DFT results

[HSE06] rhombohedral Re4S4Te3Se (R3m), +1% isotropic strain within the (0001) plane: computed band gap E_g = 0.50 eV
[optB86b-vdW] monoclinic lead tetroxide (P21/c), using the Sn3O4 cell parameters: computed band gap E_g = 1.85 eV; vs measured: unstrained Pb3O4 (red lead, P42/mbc): band gap = 2.25 eV
[HSE06] triclinic W2O2I7Br (P1): computed band gap E_g = 0.30 eV
[HSE12] orthorhombic TaNb2Cr2Mo (Cmmm): computed band gap E_g = 0.00 eV
[HSE06] CsCl-type cobalt aluminide, [110], [001] shear strain component = +3.6%: computed band gap E_g = 0.00 eV; vs measured: unstrained CoAl (Pm-3m): band gap = 0 eV (metallic, no gap)
[HSE06] Al3GaC2O2 (Fmm2), -1.6% uniaxial strain along [010]: computed band gap E_g = 1.78 eV
[vdW-DF-cx] tetragonal Al3Zn2Sn (P4/mmm): computed band gap E_g = 0.00 eV
[HSE06] ScPt2Zn3 (P6/mmm): computed band gap E_g = 0.00 eV
[DD-PBE0] Ca2SnGeSe4 (P2/m), -1.5% biaxial strain in the (001) plane: computed band gap E_g = 1.51 eV
[WC] cubic TiRuRhGe (F-43m): computed band gap E_g = 0.00 eV
[r2SCAN] tetragonal CsN2 (I4/mmm), using the CsO2 cell parameters: computed band gap E_g = 0.00 eV
[HSE06] orthorhombic InGa3Sb3As (Pmm2): computed band gap E_g = 0.21 eV
[HSE06] rhombohedral Ga7As2Sb5 (R3m), using the In7As2Sb5 cell parameters: computed band gap E_g = 0.00 eV
[TM] hexagonal Sb2Te, under uniaxial strain of -0.8% in the [1-100] direction: computed band gap E_g = 0.00 eV
[HSE06] Cd2HgSe3 (Cc), -1.5% biaxial strain in the (001) plane: computed band gap E_g = 0.93 eV
[WC] rhombohedral Sr2PtZn3 (R-3m): computed band gap E_g = 0.00 eV
[HSE06] tetragonal SrPd2SnP (I4mm): computed band gap E_g = 0.00 eV
[r2SCAN] cubic LuRu3B (Pm-3m), using the HfRu3B cell parameters: computed band gap E_g = 0.00 eV
[revM11] trigonal Al2BPAs2 (P3m1), under 6 GPa pressure: computed band gap E_g = 5.62 eV
[GAM] δ-NiIn (Pm-3m): computed band gap E_g = 0.00 eV
[LDA (VWN)] Ba3ZnO (Pm-3m): computed band gap E_g = 0.00 eV
[HSE06] tetragonal scandium tantalate (I-4m2): computed band gap E_g = 4.31 eV
[LDA] rhombohedral Sr2AuCu (R3m): computed band gap E_g = 0.00 eV
[HSE06] orthorhombic ZnIn2 (Cmmm), using the MgIn2 cell parameters: computed band gap E_g = 0.00 eV